First-principles data

Compound  Space group  System  lab value  Theory  Result
HfMnFe4  F-43m  -  -  r2SCAN  mass per unit volume 9.45 g/cm³; energy relative to competing phases 1 meV atom⁻¹; cohesive energy per atom 4.84 eV per atom; D(EF) 0.61 per eV per atom
La2Au6Sn  P-3m1  -  -  r2SCAN  mass per unit volume 12.85 g/cm³; energy relative to competing phases 32 meV atom⁻¹; cohesive energy per atom 4.21 eV per atom; D(EF) 0.41 per eV per atom
Ag12Ba  #139  -  -  r2SCAN  mass per unit volume 9.22 g/cm³; energy relative to competing phases 19 meV atom⁻¹; cohesive energy per atom 2.86 eV per atom; D(EF) 0.27 per eV per atom
PtO  P42/mmc  -  density 14.1 g/cm³  PBEsol  mass per unit volume 13.83 g/cm³; energy relative to competing phases 174 meV atom⁻¹; D(EF) 0.22 per eV per atom
Th5Tc3  P63/mcm  -  -  r2SCAN+rVV10  mass per unit volume 12.16 g/cm³; energy relative to competing phases 5 meV atom⁻¹; cohesive energy per atom 6.62 eV per atom; D(EF) 0.88 per eV per atom
Bi2O5Ti  #36  -  -  r2SCAN  mass per unit volume 7.31 g/cm³; energy relative to competing phases 14 meV atom⁻¹; cohesive energy per atom 5.00 eV per atom
Rh36RuSn23  #146  treated as non-magnetic  -  r2SCAN  mass per unit volume 10.21 g/cm³; cohesive energy per atom 4.91 eV per atom; D(EF) 0.60 per eV per atom
SmPtSn  Pnma  -  -  r2SCAN  mass per unit volume 11.35 g/cm³; energy relative to competing phases 10 meV atom⁻¹; D(EF) 0.48 per eV per atom